First-principles data

* triclinic La₂Y₃ScTe₆ [P1̄, No. 2], neutral Sc antisite on the Y site (ScY) (site 1 of 2), 36-atom cell, from the pure elements: r2SCAN formation enthalpy 0.70 eV
* Ga2Al3AsSb4 [Cm], (010) surface, 6.4 Å film: LDA CBM depth below vacuum 4.90 eV
* rhombohedral TaS₂ [R3̄m, No. 166], Mn replacing Ta (MnTa), 1 in 8: r2SCAN+rVV10 density of states N(E) averaged over approximately EF ± 0.4 eV 0.420 states/eV per atom, spin polarisation in the vicinity of the Fermi level 10.42 %, maximum atom-resolved spin moment 3.898 Bohr magnetons
* monoclinic Sc₇WSi₁₆ [Cc, No. 9], far pair: r2SCAN density of states N(E) averaged over approximately EF ± 0.4 eV 0.298 states/eV per atom, pair interaction energy (negative = attractive) 0.038 eV
* orthorhombic Sc₅Sb₄Se [Immm, No. 71], neutral Se antisite on the Sb site (SeSb) (site 1 of 2), 30-atom cell, from the pure elements: r2SCAN formation enthalpy -1.27 eV
* monoclinic Hf₄Zr₂C₃O₂ [C2, No. 5]: r2SCAN formation enthalpy -1.69 eV per atom
* tetragonal RbK₂TeH [P4/mmm, No. 123]: PBEsol mean clamped-ion dielectric constant 3.983, static refractive index n(0) averaged over directions 1.996
* Pd2InGa [P63/mmc]: optPBE-vdW (remark: doubtful: it includes the strain energy of another functional's geometry) formation enthalpy -0.51 eV per atom
* cubic Cs₂RbGaF₆ [Fm3̄m, No. 225], Se replacing F (SeF), 1 in 18: vdW-DF2 net spin magnetic moment per cell 1.013 Bohr magnetons, maximum atom-resolved spin moment 0.512 Bohr magnetons
* trigonal Hf₂Zr₂S₅Se₃ [P3m1, No. 156], P replacing S (PS) (site 5 of 5), 1 in 15: MS-PBEl (remark: doubtful) net spin magnetic moment per cell 0.994 Bohr magnetons, maximum atom-resolved spin moment 0.224 Bohr magnetons
* cubic RuO₂ [Pa3̄, No. 205], P replacing Ru (PRu), 1 in 8: r2SCAN unit-cell parameter a 4.792 Å, average of the 6 shortest interatomic distances from the doping site 1.761 Å, lattice volume change on a per-atom basis -2.902 %
* monoclinic IrBiO₄(001) surface [P2₁/c, No. 14], 7.3 Å film: HSE06 WF 5.56 eV
* tetragonal In₂GaAlN₄ [I4̄, No. 82]: r2SCAN unit-cell parameter a 4.743 Å, lattice parameter c 9.278 Å
* monoclinic PdNiAu₂Sn₆(010) surface [P2₁/c, No. 14], 12.8 Å film: PBEsol surface formation energy 0.73 J/m²
* ZrTiCu [I4mm], (110) surface, 8.6 Å film: LDA (remark: doubtful: it includes the strain energy of another functional's geometry) surface formation energy 2.09 J/m²
* Ti2NbGe6, (001) film, about 14 Å thick ({0001} on the underlying hexagonal axes): r2SCAN density of states N(E) averaged over approximately EF ± 0.2 eV 0.641 states/eV per atom
* cubic Laves phase TaCr₂, Re replacing Ta (ReTa), 1 in 8: HSE06 density of states N(E) averaged over approximately EF ± 0.4 eV 0.727 states/eV per atom
* Mg2NiAl3 [P63/mmc], neutral Mg vacancy, 36-atom cell: HSE12 density of states N(E) averaged over approximately EF ± 0.4 eV 0.257 states/eV per atom
* orthorhombic Pd₂Au₅Ag [Pbam, No. 55], Cu replacing Ag (CuAg), 1 in 4: r2SCAN unit-cell parameter a 5.731 Å, length of lattice vector b 11.47 Å, lattice parameter c 4.046 Å, average of the 12 shortest interatomic distances from the doping site 2.821 Å, lattice volume change on a per-atom basis -0.897 %
* orthorhombic PtAu₄Ag [Cmc2₁, No. 36], neutral Ag antisite on the Au site (AgAu) (next to 3 Ag, 7 Au and 2 Pt), 36-atom cell, from the pure elements: PET-OMAD-S (machine-learned potential) formation enthalpy -0.03 eV
* monoclinic PtSeS [P2/m, No. 10]: TM calculated energy band gap 0.56 eV
* PdSeO3, sheet: vdW-DF-C09 ionization potential 4.75 eV
* orthorhombic MoRuAl₄(100) surface [Cmmm, No. 65], 4.5 Å film: r2SCAN WF 4.46 eV
* NbMo3Co3 [P-6m2]: SOGGA volume per atom 13.1 A^3/atom